compound	space group	system	functional	remark	result
orthorhombic WRe₃O₁₂	Pmm2, no. 25	-	BLYP	doubtful	near-Fermi-level density of states (DOS, window half-width ≈ 0.4 eV) 0.339 states/eV per atom
W2V2Se3Te5	P3m1	spins ferromagnetic	rev-vdW-DF2	-	near-Fermi-level density of states (DOS, window half-width ≈ 0.4 eV) 0.396 states/eV per atom; spin polarization near E_F -22.01 %; maximum spin magnetic moment on a single atom 0.810 μ_B
WMoS2Te2	Pm	+1.6% uniaxial strain along [010], other dimensions held	vdW-DF-cx	-	near-Fermi-level density of states (DOS, window half-width ≈ 0.4 eV) 0.325 states/eV per atom
monoclinic W₄GeSi₇	Pm, no. 6	-	DFT-PBE	-	near-Fermi-level density of states (DOS, window half-width ≈ 0.4 eV) 0.153 states/eV per atom
monoclinic SnSi₉C₂	Cm, no. 8	-	SCAN	-	near-Fermi-level density of states (DOS, window half-width ≈ 0.4 eV) 0.099 states/eV per atom
monoclinic HfTi₃Si₄	P2₁/m, no. 11	30% unlike-species pairs, P21/m ordering	LAK	-	near-Fermi-level density of states (DOS, window half-width ≈ 0.4 eV) 0.337 states/eV per atom
tetragonal Ca₃Cu₂O₄Cl₂	I4/mmm, no. 139	biaxially strained by +1% in the (001) plane	PW91	doubtful	near-Fermi-level density of states (DOS, window half-width ≈ 0.4 eV) 0.153 states/eV per atom
tetragonal TaNbRu₂	P4mm, no. 99	biaxially strained by +4.5% in the (110) plane	r2SCAN+D3(BJ)-ATM	-	near-Fermi-level density of states (DOS, window half-width ≈ 0.4 eV) 0.766 states/eV per atom
trigonal Sn₄S₄Se₃Te	P3m1, no. 156	uniaxial [112̄0] strain of +2%	DFT (LDA)	-	near-Fermi-level density of states (DOS, window half-width ≈ 0.4 eV) 0.172 states/eV per atom
trigonal Pt₅S₇Se₃	P3m1, no. 156	30% unlike-species pairs, P3m1 ordering	rev-vdW-DF2	-	near-Fermi-level density of states (DOS, window half-width ≈ 0.4 eV) 0.174 states/eV per atom; total energy minus that of the P3m1 configuration in which 20% of pairs are unlike -0.744 meV atom⁻¹
hexagonal Nb₃Ti₂Si₃	P6₃/mcm, no. 193	keeping the Zr₃Ti₂Si₃ lattice	DFT (LDA)	-	near-Fermi-level density of states (DOS, window half-width ≈ 0.4 eV) 0.972 states/eV per atom
Si7C4Ge3	Cm	+1.5% uniaxial strain along [001]	DFT-PBE	-	near-Fermi-level density of states (DOS, window half-width ≈ 0.4 eV) 0.134 states/eV per atom; strain energy 1.296 meV atom⁻¹; uniaxial stress (tension positive) 2.237 GPa